2D In2S3 monolayer of the α-In2Se3 structure type, at -4% biaxial strain, in a form that is polar, but stacked as AbBaC, on the polar form's lattice; LDA (remark: not checked against measurements); energy relative to the polar form 14.30 meV per 5-atom cell
CoSi (space group P213), (201) surface, outer planes as cut: Co/Co/Co/Co at depths of 0.0/0.2/0.6/0.7 Å; RPBE//rev-vdW-DF2 (remark: not checked against measurements); surface energy (at mid-range chemical potentials) 2.73 J/m2
Ta at the (11-22)[1-100] symmetric tilt grain boundary in hcp Ru, substitutional (Ru replaced), solute loading 1.06 atoms per nm²; r²SCAN; shortest Ta-Ru distance 2.67 Å; Bader charge of the Ta solute 1.41 e; expansion normal to the boundary, relative to the clean one 0.02 Å
wurtzite GaN (space group P6_3mc), As–F complex (As_N–F_i), charge -1, atom: Ga with 1 F at 1.87 Å, 3 N at 2.00 to 2.02 Å and 1 As at 2.24 Å, 1.9 Å from the defect; PBEsol ΔSCF on r2SCAN geometries (remark: such values missed their lab check, which had only other elements); core-level Ga 2p binding-energy shift (relative to the perfect crystal) -0.73 eV
gas-phase ligand exchange Ir(acac)(CO)2 + Si2H6 → IrH(CO)2 + CH3C(O)CHC(CH3)OSiH2SiH3, acac: acetylacetonate; ωB97M-V//ωB97X-D3(BJ) (remark: not checked against measurements); transition-state enthalpy at 298 K (relative to the separated reactants, singlet path, step 1 of 2) 63.8 kJ/mol
(010) crystal face of the non-centrosymmetric orthorhombic Pca2_1 polymorph of HfO2, polar axis c, with water at a chemical potential of -1.0 eV from a free molecule's energy at 0 K, lowest termination found; r2SCAN+rVV10 (remark: this method missed its lab check); surface energy 1.08 J/m²
vapor-phase oxidative addition (OA) step CuCl + CH3CH2I → Cu(C2H5)ClI; ωB97M-V//ωB97X-D3(BJ) (remark: this method missed its lab check on activation energies; a lower saddle may exist; backside and radical paths weren't searched); activation enthalpy at 298 K (from separated reactants, triplet path) 205.5 kJ/mol
HfO2 on InGaZnO4 (both amorphous), Ga atom (bonded to 5 O at 1.83 to 2.04 Å; 2.6 Å from the defect's centre; 1.0 Å into the amorphous InGaZnO4 from the interface) at interstitial H (charge +1; 0.5 Å into the amorphous HfO2 from the interface) in a stack; PBEsol ΔSCF on HSE06 geometries (remark: atoms' shifts narrowly missed their lab check; one small model of the interface); core-level Ga 2p binding-energy shift (relative to the same atom without the defect) 0.58 eV; initial-state part of the Ga 2p shift (relative to the same atom without the defect) 0.55 eV; final-state (screening) part of the Ga 2p shift (relative to the same atom without the defect) 0.03 eV
zinc-blende AsIn (space group F-43m), Ba at the In position (Ba_In), atoms exchanged with reservoirs of the pure elements; r2SCAN+rVV10 with HSE06 band edges (remark: not converged with the cell's size; not checked against measurements); formation energy with Fermi level in mid gap 0.46 eV; most stable charge with Fermi level in mid gap 0.00 e
TiN(100) (clean surface), reaction Ru(dmbd)(CO)3 → RuC9H10O3* (in which its C bonds to the surface's N; Ru(dmbd)(CO)3 = tricarbonyl(2,3-dimethylbutadiene)ruthenium), in-plane cell area 1.16 nm²; r2SCAN+rVV10 (remark: not checked against measurements); reaction energy (from the separated reactants to the adsorbed products) -1.44 eV
O vacancy in the vicinity of the a-InGaZnO4/a-Al2O3 interface, 0.4 Å into the amorphous Al2O3 from interface 2, total charge 0, reaction: the O vacancy + H2 → 2 H on its cations; HISS (remark: one path at one site in one model; the H2 is bound to the site; not checked against measurements); reverse barrier 1.06 eV
a single Rh adatom on Si(100)-(2×1), with one H on each dimer atom, including any reaction with the surface; r2SCAN+rVV10 (remark: this method missed its lab check; an atom lies within the surface; it reacts with the surface, and a lower structure may well be missing); binding energy against the free atom (positive if bound) 4.77 eV
initially clean bixbyite In2O3(111) with 5.1 O atoms per nm² each replaced by 2 Br, reaction O(surface) + Br2(g) → 2 Br(surface) + 1/2 O2(g), 1.78 nm² slab cell; r2SCAN+rVV10 (remark: not checked against measurements; a rebuilt layer, which a real surface needn't reach); mean reaction energy (from zero up to this coverage) -0.66 eV
V_O filled by one H in amorphous Ga-Zn-O, Ga:Zn = 1:1, site-averaged (9 sites) with 2 Ga + 1 Zn in the surrounding shell; HSE (remark: a learned potential made the glass; not checked against measurements; the RPA puts such levels lower in energy; some of its traps are shallow in r2SCAN, and may ionise in a larger cell); transition level below conduction band (+1/-1) 0.02 eV; transition level below conduction band (+1/-1, after any downhill hop at each charge) -0.08 eV
polar orthorhombic (Pca21) ZrO2 with Gd on 6.25% of the cation sites and compensating vacancies on 1.56% of the O sites, clamped to the polar phase's (111) plane at -1% biaxial strain, in its own lowest orientation, one quasi-random Zr30Gd2O63 cell; r2SCAN+rVV10 (remark: not checked against measurements); shortest edge of the pseudocubic cell 5.078 Å; middle edge of the pseudocubic cell 5.116 Å; longest edge of the pseudocubic cell 5.251 Å
cyclo[CH2CH2CH2CHCH] surface species on rhodium (211); detailed balance with unit sticking on RPBE//rev-vdW-DF2 (remark: the same calculation in rev-vdW-DF2 missed its lab check on binding energies); log10 of the desorption rate constant in s⁻¹ (200 °C) 10.2; log10 of the desorption rate constant in s⁻¹ (300 °C) 11.4; log10 of the desorption rate constant in s⁻¹ (400 °C) 12.2